1. silanol-terminated SiO2(101) in the α-cristobalite structure, α_OH = 4.9 OH/nm² (single silanols only), reaction O-Mo(NMe2)3* → O-MoH(NMe2)2* + MeN=CH2 (β-hydride elimination; following O-H* + Mo(NMe2)4 → O-Mo(NMe2)3* + HNMe2; the grafted Mo is bonded to one O of the surface), cell cross-section 1.63 nm² parallel to the surface: RPBE//r2SCAN+rVV10 (remark: not checked against measurements; a structure isn't fully relaxed) max(E_j − E_i) over all states i and later states j of the reaction path, including the desorbed state 1.33 eV
2. amorphous HfO2 with an areal OH density of 6.7 groups/nm², reaction O-H* + O-Hf(NEtMe)3* → (O)2Hf(NEtMe)2* + HNEtMe (later ligand exchange; following O-H* + Hf(NEtMe)4 → O-Hf(NEtMe)3* + HNEtMe; the grafted Hf is bonded to two O and one OH of the surface), cell cross-section 1.19 nm² parallel to the surface: rev-vdW-DF2//r2SCAN+rVV10 (remark: r2SCAN+rVV10 missed its lab check on barriers; one patch of a glass that a learned potential made; other bonds change too) max(E_j − E_i) over all states i and later states j of the reaction path, including the desorbed state 1.03 eV